Computed values

## PbCuI3 in P3m1, orbitals: Cu I Pb
r²SCAN+rVV10 results
calculated excess of a free layer's least direct gap over its band gap: 0.00 eV
depth of a free layer's highest filled level below the vacuum's: 4.84 eV
step in the vacuum level across a free layer: 0.91 eV
calculated excess of a free layer's band gap over the crystal's: -0.21 eV
net moment of a free layer: 0 μB per nm²

## YOBr in P4/nmm
rev-vdW-DF2 results
density: 5.02 g/cm³